DFT results

phonons alone in r²SCAN, at 300 K run on CrB-type CaSi [Cmcm], spin-orbit: if heavy finished: intrinsic (phonon-limited) resistivity ρe-ph at T = 300 K (r²SCAN plus SOC correction, if any) = 36.95 μΩ cm, conduction-electron mean free path at 300 K calculated with r2SCAN plus any correction for spin-orbit interaction = 9.4 nm